r²SCAN+rVV10 gives trilayer MoS2–WS2–WS2 stacked AbA–CaC–AbA from the bottom up (stacking written from the bottom layer up, anion sites capitalized, lattice mismatch fully accommodated by strain) (remark: not checked against measurements) an electron transfer upward from layer 1 to layer 2 of -2.73 ×10¹² cm⁻² and an electron transfer upward from layer 2 to layer 3 of 1.72 ×10¹² cm⁻².